DFT results

- monoclinic SnGeSb2Te5 (No. 8): PET-OMat-S (machine-learned potential) volume 33.5 Å³/atom